{"formula": "LaIn₃", "sg": "Pm3̄m", "case": "neutral hydrogen interstitial defect, 32-atom supercell, La-rich conditions", "xc": "SCAN", "remark": "doubtful: it includes the strain energy of another functional's geometry", "defect formation enthalpy ΔHf [eV]": 0.34}
{"formula": "AlBN2", "sg": "Pmc21", "case": "Hg substituting for Al, 25% Hg", "xc": "PBE+D3", "net spin magnetic moment per cell [μB]": 0.996, "largest single-site spin moment (m_max) [μB]": 0.344}
{"formula": "Hf2Nb3", "sg": "Fmmm", "case": "(010) surface, 4.9 Å film", "xc": "PBEsol", "work function Φ [eV]": 4.02}
{"formula": "Ti₂HgSn", "case": "(110)-oriented slab, ~7 Å thick ({101} of the parent tetragonal lattice), outermost Hg replaced by Pb", "xc": "PBE", "work function Φ [eV]": 3.99}
{"formula": "(001)-oriented rutile titania surface", "sg": "P4₂/mnm", "case": "4.5 Å thin film", "xc": "PBE", "EA [eV]": 4.09, "lab value": "TiO2 (rutile, P42/mnm): electron affinity = 4 eV (single crystal, vacuum-reduced n-type, derived using Au work function 4.9 eV, Au Schottky barrier height)"}
{"formula": "ordered Ga₀.₅Al₀.₅As₀.₅Sb₀.₅", "sg": "R3m", "case": "neutral vacancy on the antimony sublattice, 28-atom host supercell, chemical potentials taken from the elemental phases", "xc": "PET-MAD-S 1.6 (machine-learned potential)", "defect formation enthalpy ΔHf [eV]": 2.91}
{"formula": "ordered WSe₀.₅Te₁.₅", "sg": "Pm", "case": "neutral hydrogen interstitial defect, 24-atom host supercell, chemical potentials taken from the elemental phases", "xc": "rev-vdW-DF2", "remark": "doubtful: it includes the strain energy of another functional's geometry", "defect formation enthalpy ΔHf [eV]": 0.73}
{"formula": "ordered RbCl₀.₅I₀.₅", "sg": "P4/mmm", "case": "sulfur-for-chlorine substitution, 1 of 8 replaced", "xc": "PBEsol", "net spin magnetic moment per cell [μB]": 1}
{"formula": "copper chromium disulfide", "sg": "R3m", "case": "chlorine-for-sulfur substitution (6-fold site), 1 of 14 replaced", "xc": "PBE", "mean dopant–neighbour distance over the 6 closest atoms [Å]": 2.819, "atomic volume change ΔΩ/Ω0 [%]": 1.379}
{"formula": "tetragonal gamma-lithium metaaluminate", "case": "neutral antisite lithium on the aluminum sublattice, 32-atom host supercell, chemical potentials taken from the elemental phases", "xc": "PET-OMat-S+D3(BJ) (machine-learned potential)", "defect formation enthalpy ΔHf [eV]": 7.80}
{"formula": "lithium metatantalate", "sg": "C2/m", "xc": "PBE", "remark": "doubtful", "mh* (harmonic average over directions) [m0]": 1.468}
{"formula": "ordered Zn₀.₅Cd₂.₅WN₄", "sg": "P1", "xc": "PET-OMat-S (machine-learned potential)", "volume [Å³/atom]": 15.3}
{"formula": "(110)-oriented CaAu₂Cd surface", "sg": "Fm3̄m", "case": "4.9 Å thin film", "xc": "r²SCAN", "nearest-neighbor distance averaged over all atoms [Å]": 2.909, "film thickness measured between the outermost atomic centers [Å]": 2.740, "min. internuclear distance [Å]": 2.887}
{"formula": "AlB₂N₃", "sg": "Cmc2₁", "xc": "PBE", "lattice constant a [Å]": 2.733, "lattice constant b [Å]": 14.71, "cell parameter along the c axis [Å]": 4.380}
{"formula": "(101)-oriented L10 CoPt surface", "case": "6.5 Å thin film", "xc": "EAM (force field)", "surface formation energy [J m-2]": 2.41}
{"formula": "KAg2AsO4", "sg": "I-42m", "case": "(100) surface, 11.8 Å film", "xc": "r²SCAN", "nearest-neighbor distance averaged over all atoms [Å]": 1.969, "film thickness measured between the outermost atomic centers [Å]": 10.71, "min. internuclear distance [Å]": 1.689}
{"formula": "copper(II) telluride", "case": "2D sheet", "xc": "PBEsol", "density of states within about 0.4 eV of the Fermi energy [states/eV per atom]": 0.321}
{"formula": "ditantalum silicide", "case": "(101)-oriented slab, approximately 10 Å thick, with Ni on the outermost Si sites", "xc": "PBEsol", "nearest-neighbor distance averaged over all atoms [Å]": 2.539, "thickness t measured between outermost atomic centres [Å]": 8.095, "substituent–host nearest-neighbor distance in the film [Å]": 2.412}
{"formula": "(110)-oriented BaGe₅ surface", "sg": "Imma", "case": "6.3 Å thin film", "xc": "WC", "remark": "doubtful: it includes the strain energy of another functional's geometry", "surface formation energy [J m-2]": 0.67}
{"formula": "WVS4", "sg": "P-6m2", "case": "P substituting for S (next to 3 V), 25% P", "xc": "r²SCAN", "density of states within about 0.4 eV of the Fermi energy [states/eV per atom]": 0.335, "DOS spin polarization near EF [%]": 14.81, "net spin magnetic moment per cell [μB]": 1.327, "largest single-site spin moment (m_max) [μB]": 1.133}
{"formula": "indium(II) telluride", "sg": "R3m", "xc": "PBE+D3", "remark": "doubtful: the gap is so narrow that the bands may be inverted", "mh* (harmonic average over directions) [m0]": 0.070, "lab value": "InTe (tetragonal, I4/mcm): hole mass = 0.26 m_e"}
{"formula": "1T-HfSe2", "sg": "P-3m1", "case": "sheet, 4 layers", "xc": "GLLB-SC", "calculated bandgap energy [eV]": 1.01, "lab value": "bulk HfSe2 (CdI2 type, P-3m1): band gap = 1.13 eV (indirect, optical absorption)"}
{"formula": "Nb₅CrGa₂", "sg": "P4̄m2", "xc": "PBEsol", "density of states within about 0.4 eV of the Fermi energy [states/eV per atom]": 1.118, "DOS spin polarization near EF [%]": -15.95, "largest single-site spin moment (m_max) [μB]": 1.404, "enthalpy of mixing ΔH_mix from the Pm3̄n end members Cr₃Ga and Nb₃Ga [meV atom⁻¹]": 47.12}
{"formula": "HfMoN₂", "sg": "P6̄m2", "xc": "LDA", "density of states within about 0.4 eV of the Fermi energy [states/eV per atom]": 0.303}